First-principles data

Crystal; Symmetry; Method; Result
In5Pb3; P4/mmm, No. 123; DFT (r2SCAN); N(EF) including spin-orbit coupling 0.53 per eV per atom
Zr10Sn3Bi3; P-62m, No. 189; DFT (r2SCAN); N(EF) including spin-orbit coupling 0.61 per eV per atom
Ta2Cr4Ge3C3; C2/c; DFT (r2SCAN); N(EF) including spin-orbit coupling 0.55 per eV per atom
NiPdPt2; R3m, No. 160; DFT (r2SCAN); N(EF) including spin-orbit coupling 0.61 per eV per atom
Cu2PdSnSe4; I-42m, No. 121; DFT (r2SCAN); N(EF) including spin-orbit coupling 0.69 per eV per atom
MnNb2Te6; C2/m; r²SCAN+rVV10; N(EF) including spin-orbit coupling 0.41 per eV per atom
VIrPd2; Ama2, No. 40; DFT (r2SCAN); N(EF) including spin-orbit coupling 0.88 per eV per atom
Co2MnTe3; P2_1/m, No. 11; r²SCAN+rVV10; N(EF) including spin-orbit coupling 0.42 per eV per atom
InTe2; C2/m, No. 12; r²SCAN+rVV10; N(EF) including spin-orbit coupling 0.06 per eV per atom
V4W4Mo5; C2/m, No. 12; DFT (r2SCAN); N(EF) including spin-orbit coupling 0.48 per eV per atom
Ti2Mn2Sn; Cmmm, No. 65; DFT (r2SCAN); N(EF) including spin-orbit coupling 0.75 per eV per atom
Fe3Ir2; C2/m, No. 12; DFT (r2SCAN); "N(EF) including spin-orbit coupling 0.62 per eV per atom; atomization energy per atom with SOC 5.41 eV per atom"
AuS; C2/c; DFT (r2SCAN); N(EF) including spin-orbit coupling 0.27 per eV per atom
YMg3Pt2; Pmc2_1, No. 26; DFT (r2SCAN); "N(EF) including spin-orbit coupling 0.42 per eV per atom; atomization energy per atom with SOC 4.10 eV per atom"
LaIr6Ge6; P6/mmm; DFT (r2SCAN); N(EF) including spin-orbit coupling 0.30 per eV per atom
ScIr2Ga2; P4/mbm; DFT (r2SCAN); N(EF) including spin-orbit coupling 0.41 per eV per atom